First-principles data

Formula & Case & Functional & Remark & Result \\
\hline
Ru(0001) (clean surface) & reaction [C4H11O3P]* + Ru(tmm)(CO)3 → [C4H11O3P]Ru(tmm)(CO)2* + CO (Ru(tmm)(CO)3 = tricarbonyl(trimethylenemethane)ruthenium) at a full inhibitor layer of butylphosphonic acid (bound by BuPO3H2 → PC4H10O3* + ½ H2; 5.7 per nm²), lateral cell area: 1.57 nm² & rev-vdW-DF2//r2SCAN+rVV10 & not checked against measurements; from a constrained structure, not a true saddle; the reference layer relaxed to a lower form & saddle-point energy relative to the isolated reactants 6.39 eV; ΔE‡ (from the adsorbed state) 6.72 eV \\
hydrogenated amorphous silicon carbide (SiC:H) with 42% H (modelled as Si40C44H60) & reaction Si-Si + HF → Si-F + H-Si of one molecule with one Si-Si bond, at one 2.4 Å bond picked for a low transition state, with the attacked Si bonded to 3 C and 1 Si, and the leaving Si to 3 C and 1 Si at angles of 96°, 101° and 118° to the bond & rev-vdW-DF2 on r2SCAN+rVV10 geometries & barely checked against measurements; the glass is a bond-switching model; other bonds change too; probably about 0.2 eV too low, to judge by coupled cluster on molecules & energy of the activated complex relative to the free gas and the bare glass 0.70 eV; E$_{act}$ with respect to the molecule's most favorable state next to the bond 1.06 eV \\